| compound | system | theory | In-Cl distance (breaking bond) [Å] | In-Cl Mayer bond order (breaking bond) | H-H distance (breaking bond) [Å] | H-H Mayer bond order (breaking bond) | In-H distance (forming bond) [Å] | In-H Mayer bond order (forming bond) |
|---|---|---|---|---|---|---|---|---|
| transition state for conversion of InHCl2 and H2 into InH2Cl and HCl by homogeneous vapor-phase protonolysis | along the singlet reaction coordinate | ωB97X-D3(BJ) | 2.64 | 0.47 | 1.13 | 0.32 | 1.87 | 0.56 |